First-principles data

cubic YB₁₂ (Fm-3m, No. 225) was studied in r2SCAN, where its high-energy cut-off of the phonon spectrum equals 130 meV.
Within r2SCAN, monoclinic CdZnS₂ (Cm, No. 8) (at 300 K) is found to have a 50% thermal conductivity accumulation frequency of 38 cm⁻¹ and a 90% thermal conductivity accumulation frequency of 82 cm⁻¹.
Within r2SCAN, cubic ZrNi₂ (Fd-3m, No. 227) is found to have a wavenumber of the most intense Raman band of 162 cm⁻¹.
Ag3Bi3TiS8 (R-3m) was studied in r2SCAN (remark: has imaginary modes), where its most negative phonon frequency equals -57 cm⁻¹ and its phonon cut-off frequency ν_max equals 286 cm⁻¹.
Within r2SCAN, tetragonal Ho₂CoIn₈ (P4/mmm, No. 123) is found to have an rms atomic displacement of holmium per Cartesian direction at 298 K of 0.083 angstrom, an rms atomic displacement of cobalt per Cartesian direction at 298 K of 0.086 angstrom and an rms atomic displacement of indium per Cartesian direction at 298 K of 0.096 angstrom.
4H-Au was studied in PBEsol+SOC, where its plasma frequency along the a axis equals 8.4 eV and its plasma frequency ωp along c equals 8.2 eV. Experiment gives Au (Fm-3m) a plasma energy of 9 eV (Drude, interband term separate) and a plasma energy of 8.7 eV.
P-type conduction in monoclinic LiBeN (P2₁/c, No. 14) was studied in r²SCAN+SOC, where its Seebeck coefficient S at T = 900 K and doping concentration 1e+18 cm⁻³ equals 789 uV/K, its Seebeck coefficient S at T = 900 K and doping concentration 1e+19 cm⁻³ equals 591 uV/K, its Seebeck coefficient S at T = 900 K and doping concentration 1e+20 cm⁻³ equals 393 uV/K and its Seebeck coefficient S at T = 900 K and doping concentration 1e+21 cm⁻³ equals 204 uV/K.
Within r2SCAN, monoclinic Ca₃P₃N₇ (P2/c, No. 13) (at 300 K) is found to have a third- to second-order force ratio F3/F2 in percent at classical thermal displacements of 12, a four-phonon share of heat-carrying phonon scattering in per cent of 19 and a coherence contribution to lattice thermal conductivity in percent of 35.
Cu3TaTeS3 (R3m) was studied in r2SCAN, where its mean polar LO phonon energy equals 42 meV.
Within r²SCAN+SOC, α-PbO₂ (remark: The undoped crystal's own electrons and holes change the coefficient by 10 μV/K or more up to 10²¹ per cm³ at 300 K, up to 10²¹ at 600 K and up to 10²¹ at 900 K, and the second set's often at heavier doping and lower temperature too. Those values, of which some even have their sign reversed, hang on the overlap, and on giving electrons and holes the same relaxation time. r2SCAN can close a real gap) is found to have a thermoelectric power of the undoped crystal at 300 K of -53 uV/K, a thermoelectric power of the undoped crystal at 600 K of -59 uV/K and a thermoelectric power of the undoped crystal at 900 K of -64 uV/K.
Within r2SCAN, orthorhombic Ca₂AgBiS₄ (Fmm2, No. 42) is found to have a ν of the strongest IR band of 135 cm⁻¹, an absolute infrared intensity of the most intense band of 1130 km/mol, a total infrared absorption intensity of 5138 km/mol and a max. polar LO freq. of 302 cm⁻¹.
Within r²SCAN+U, orthorhombic SrFe₃(PO₄)₃ (Imma, No. 74) (at 600 K) is found to have a third- to second-order force ratio F3/F2 in percent at classical thermal displacements of 19, a four-phonon share of heat-carrying phonon scattering in per cent of 11 and a coherence contribution to lattice thermal conductivity in percent of 28.
Within r2SCAN, monoclinic Co₂Al₉ (P2₁/c, No. 14) is found to have a wavenumber shift per unit pressure of the highest-lying mode of 5.4 cm-1/GPa, a Grüneisen parameter γi of the highest-wavenumber mode of 1.37, a minimum mode Grüneisen parameter for frequencies at or above 50 cm-1 of 0.93 and a bulk modulus B of 115 GPa.
CB electrons in rhombohedral V₂Mo₂O₁₁ (R-3m, No. 166) was studied in HSE06+SOC, where its Seebeck coefficient S at T = 900 K and doping concentration 1e+18 cm⁻³ equals -742 uV/K, its Seebeck coefficient S at T = 900 K and doping concentration 1e+19 cm⁻³ equals -544 uV/K, its Seebeck coefficient S at T = 900 K and doping concentration 1e+20 cm⁻³ equals -350 uV/K and its Seebeck coefficient S at T = 900 K and doping concentration 1e+21 cm⁻³ equals -181 uV/K.
Within r²SCAN+rVV10, orthorhombic HgCd₂SeS₂ (Cmc2₁, No. 36) is found to have an average on-site force constant of Hg of 70 N/m, an average on-site force constant of Cd of 94 N/m, an average on-site force constant of Se of 116 N/m and an average on-site force constant of S of 123 N/m.
rhombohedral CoTi₄(PO₄)₆ (R-3, No. 148) (at 300 K) was studied in r²SCAN+U, where its third- to second-order force ratio F3/F2 in percent at classical thermal displacements equals 13, its four-phonon share of heat-carrying phonon scattering in per cent equals 16 and its coherence contribution to lattice thermal conductivity in percent equals 27.